formula	space group	functional	result
PtRaK₂O₄	#119	DFT-r2SCAN	nearest-neighbour bond length d(Pt–O) 1.93 Å; nearest-neighbour bond length d(K–O) 2.56 Å; nearest-neighbour bond length d(Ra–O) 2.90 Å
Cu₄CaP₂	#136	DFT-r2SCAN	Ca 3d partial density of states at the Fermi level per eV per Ca atom 0.11; Cu 3d partial density of states at the Fermi level per eV per Cu atom 0.084; P 3p partial density of states at the Fermi level per eV per P atom 0.23